Simulation summary

Formula, System, Functional, Remark, Result
gas-phase reaction Pt(MeCp)Me3 + NH3 → PtMe3(NH2) + MeCpH, -, CCSD(T)//PBE0-D3(BJ), not checked against measurements, enthalpy of reaction at 298 K 168.7 kJ/mol
"HCl-covered Ge(100), 1.6 molecules/nm² adsorbed on the clean p(2×2) buckled-dimer reconstruction", "reaction HCl(g) → HCl(surface, split or whole), surface area of 1.28 nm² per cell", HSE06//r2SCAN+rVV10, r2SCAN+rVV10 missed its lab check on metals, mean energy of reaction for building up this coverage from zero -1.77 eV; interval-averaged reaction energy (coverage from 0.8/nm² to the current coverage) -1.79 eV
Co–ligand bond scission in Co(CH3CH(CH3)NC(CH2)NCH(CH3)CH3)* forming Co* and CH3CH(CH3)NC(CH2)NCH(CH3)CH3* on CoSi2(111) with Si termination, -, harmonic transition-state theory on r2SCAN+rVV10//rev-vdW-DF2, the same calculation in rev-vdW-DF2 missed its lab check on barriers; the saddle has no imaginary mode on a rigid slab; DFT didn't follow the whole path; the saddle is mainly another motion than the bond's breaking, "lg(k_fwd/s⁻¹) at 200 °C -2.5; lg(k_fwd/s⁻¹) at 300 °C 0.2; lg(k_fwd/s⁻¹) at 400 °C 2.2; log10(k_rev/s⁻¹) at 300 °C, per site at unit coverages -1.8"
wurtzite Al0.83Sc0.17N with In on 12.5% of the cation sites, "stress-free, one quasi-random Al34Sc8In6N48 cell", LDA, -, "longitudinal bulk acoustic wave velocity along the c axis, open circuit 8.69 km s⁻¹"